Simulation summary

HSE06 gives chromium on the hafnium site (CrHf) in HfO4Zr (space group Pc) (net spin 2 μB at charge 0 and 3 μB at charge -1) (remark: such energies were too low in their lab check) a photon energy of vertical emission on electron capture at charge 0, if radiative of 2.60 eV and a Franck-Condon photoionization energy for electron release from charge -1 of 5.11 eV.
r2SCAN ΔSCF on r2SCAN+rVV10 geometries predicts that a C atom (in C6H18N3Zr; bonded to 3 H and N; one of 6 alike) of the adsorbed product of the step O-H* + Zr(NMe2)4 → O-Zr(NMe2)3* + HNMe2 on OH-terminated β-Ga2O3(010) with 5.8 terminal and 5.8 bridging hydroxyls per nm² (coverage 0.73 per nm²) (remark: not checked against measurements; the product may have lower forms) has a C 1s XPS binding-energy shift referenced to the 8-atom mean for C bonded to 3 H and N in gaseous Zr[N(CH3)2]4 of -0.75 eV, an initial-state part of the C 1s shift (relative to C bonded to 3 H and N in gaseous Zr(NMe2)4, a mean over 8 such atoms) of 0.06 eV and a core-hole screening (final-state) term of the C 1s binding energy shift w.r.t. C with 3 H and one N neighbors in gas-phase TDMAZ, a mean over 8 such atoms of -0.81 eV.
RPBE//rev-vdW-DF2 predicts that the reaction AlH(CH3)2Cl* + Cu* → Al(CH3)2Cl* + CuH* on Al/Cu-terminated η2-CuAl(001) (axes b < c < a) (remark: this method puts whole depositions too far uphill) has a Δ_rE for separately adsorbed species of -0.37 eV.
PBEsol on HSE06 geometries gives Rh on Ti's site in rutile TiO2 (space group P42/mnm) (charge +2, spin 3/2, about C2 symmetry, nucleus: O with 1 Rh at 1.97 Å and 2 Ti at 1.97 to 1.98 Å, 1.97 Å from the atom with the most spin, mean of 2 alike) (remark: the ground state is unsure) an isotropic hyperfine interaction with the oxygen-17 nucleus of -0.33 MHz, an anisotropic ¹⁷O hyperfine coupling constant b (A∥ = a + 2b) of -1.69 MHz, a ¹⁷O nuclear quadrupole coupling e²Qq/h of -5.48 MHz and an integrated spin magnetization in the atom's Voronoi volume of 0.050 electrons.
BEEF-vdW on rev-vdW-DF2 geometries predicts that an ordered monolayer of the phosphonic acid C6H7O3P (R-PO(OH)2 → RPO3H* + ½ H2, R = phenyl) on pristine Al(111) (4.15 molecules per nm², 2 per cell) (remark: this kind of calculation missed its lab check; such changes were mostly too negative; a thicker slab binds a little more weakly) has a Φ_coated − Φ_uncoated of -1.84 eV.
DD-r2SCAN predicts that the niobium–indium complex (NbHf–InHf) in monoclinic HfO2 (net spin 0 μB at charge 0 and 1 μB at charge -1) has a transition level ε(0/-) measured from the VBM of 4.37 eV and a transition level ε(0/-) measured down from the CBM of 2.21 eV.
G0W0@ωB97X-D3(BJ)//ωB97X-D3(BJ) predicts that gaseous AlMe(OAc) (name: (acetato)(methyl)aluminium) (remark: not checked against measurements) has a binding energy of occupied level 13, counted from the highest, with levels of like energy grouped of 21.8 eV, a binding energy of occupied level 14, counted from the highest, with levels of like energy grouped of 25.0 eV, a binding energy of occupied level 15, counted from the highest, with levels of like energy grouped of 31.0 eV and a binding energy of occupied level 16, counted from the highest, with levels of like energy grouped of 34.3 eV.
rev-vdW-DF2//r2SCAN+rVV10 predicts that the etch step *ZnF + HF(g) → *ZnF-F + H (on 1 O), where F is shared with Zn and Zn (HF splitting its H-F bond) on fluorinated wz-ZnO(10-10), 11.9 F/nm² (at a site with one Zn that starts bonded to O at 1.88, O at 1.93, O at 1.99 and F at 2.05 Å, 1.34 nm² cell) (remark: not checked against measurements; a higher saddle may lie on the way; the saddle covers only a later part of the step; the surface is metastable, as it has a lower form) has a barrier height above the first point on the reaction path of 0.11 eV, a ΔE‡ measured from the separated reactants of -0.64 eV and an overall activation barrier ΔE‡ (largest uphill difference between any state and a subsequent one) of 0.11 eV.
a mean-field microkinetic model on r2SCAN+rVV10//rev-vdW-DF2 (worse than guessing on published processes) gives thermal ALD of copper on Cu(111) from Cu(1-dimethylamino-2-propoxide)2 with O3 then H2 as co-reactants (doses: 10 Pa for 2 s then 100 Pa for 10 s then 100 Pa for 10 s, with 5 s purges, dmap: 1-dimethylamino-2-propoxide) (remark: this model missed its lab check; deposition by the precursor itself is probably false at low temperatures; the precursor already loosens a ligand as it lands; the model has no sink for the precursor's carbon, so any that stays limits growth; saturation is unsure, as dense layers rebuild the surface; unlimited, CVD-like growth from an endless supply of gas) a net Cu deposition per ALD cycle at 200 °C of 5500 atoms/nm² and a net Cu deposition per ALD cycle at 300 °C of 82000 atoms/nm².
r²SCAN gives an O atom (bonded to 2 In and 1 Ga at 1.90 to 2.07 Å) in amorphous In-Ga-Zn-O (In:Ga:Zn = 2:1:1) (defect-free, quenched sample 8) (remark: such values missed their lab check; a learned potential made the glass) an oxygen-17 quadrupolar coupling C_Q of 4.60 MHz and an electric field gradient asymmetry parameter of 0.60.
r²SCAN gives a Ga atom (bonded to 4 O; 3.27 Å from the defect) at an O vacancy (charge +2; the missing O was bonded to 2 Ga and 1 Zn; nearest metals Zn at 2.4 Å, Ga at 2.5 Å, Ga at 2.8 Å, Ga at 2.9 Å and Zn at 3.3 Å) in non-crystalline Ga-Zn oxide of metal composition Ga:Zn = 2:1 (remark: not checked against measurements; a learned potential made the glass; without the cell's charged background, about 0.2 eV higher per unit of positive charge; with the core hole its sign may differ) a Ga 1s binding energy shift in the initial-state approximation, relative to the Ga mean in the pristine film of -0.55 eV and a Ga 1s BE shift (initial state only, same atom, defective minus pristine) of -0.37 eV.
HSE06 gives chromium on the lanthanum site (CrLa) in A-La2O3 (charge 0, spin 3/2, about Cs symmetry, nucleus: La with 7 O at 2.36 to 2.80 Å, 3.97 Å from the atom with the most spin, mean of 2 alike) (remark: hardly checked against measurements for such a metal; the isotropic part lacks core polarization) a smallest-magnitude principal value of the ¹³⁹La hyperfine tensor of 4.16 MHz, a lanthanum-139 principal hyperfine constant A_2 (second largest in magnitude) of 4.39 MHz and a largest-magnitude principal value of the ¹³⁹La hyperfine tensor of 5.64 MHz.